Calculated properties

Within LAK on r²SCAN geometries, an O atom (bonded to 1 Ga and 2 Zn; 3.85 Å from the defect) at an O vacancy (charge +2; the missing O was bonded to 1 Ga and 2 Zn; nearest metals Ga at 2.5 Å, Zn at 2.8 Å, Zn at 2.9 Å, In at 3.0 Å and Ga at 3.7 Å) in InGaZnO4 in a low-density amorphous state at 4.75 g/cm³ (remark: such values missed their lab check; a learned potential made the glass) is found to have a C_Q(¹⁷O) of 4.07 MHz.